Calculated properties

- monoclinic NaCeP2Se6 in P21/c: optB88-vdW spin moment of Ce 1.00 μB
- CeIn3 in Pm-3m: vdW-DF-cx spin moment of Ce 0.76 μB [expt.: ordered moment = 0.65 μB (AuCu3 type, for Ce)]
- filled skutterudite CeFe4P12: vdW-DF3-opt2 spin moment of Ce 0.00 μB
- tetragonal cerium tetraboride (CeB4) in P4/mbm: revPBE+D3 spin moment of Ce 0.00 μB
- cubic CeSn3 in Pm-3m: r2SCAN+rVV10 spin moment of Ce 0.95 μB
- orthorhombic CeRhAs in Pnma: SCAN spin moment of Ce 0.00 μB
- CeB6 in Pm-3m: optB86b-vdW spin moment of Ce 0.69 μB [expt.: ordered moment = 0.7 μB (CaB6 type, for Ce, 1.3 K)]
- CePt2 in Fd-3m: BLYP spin moment of Ce 0.94 μB
- orthorhombic CePt in Cmcm: PBE+D3 spin moment of Ce 0.43 μB
- CeTe3 in Cmcm: optB88-vdW spin moment of Ce 0.79 μB
- monoclinic Tl2CeP2S7 in P21/c: SCAN spin moment of Ce 0.98 μB
- Ce2O3 in P-3m1: revTPSS spin moment of Ce 0.80 μB